Calculated properties

formula  system  functional  remark  O K-edge absorption threshold (taken at a cross-section of 0.25 Mb) [eV]  spectral centroid E_c of the oxygen K-edge absorption in the range 528 to 548 eV [eV]  energy of the 1st of 4 peaks in the oxygen K-edge X-ray absorption spectrum [eV]  photon energy of O K-edge absorption peak 2 of 4 [eV]  O K-edge absorption peak energy (3rd of 4 peaks) [eV]  O K-edge NEXAFS peak position (4th of 4) [eV]
amorphous InGaZnO4  O atom (neighbours Zn at 1.96 Å (which has 4 O), In at 2.10 Å (6 O), In at 2.11 Å (6 O), Zn at 2.25 Å (5 O)), defect-free, quenched sample 8, 1 eV broadening, energy scale calibrated to ZnO's measured peak  LAK with a full core hole on r²SCAN geometries  such values missed their lab check; a learned potential made the glass  531.47  538.76  533.4  538.5  541.7  546.3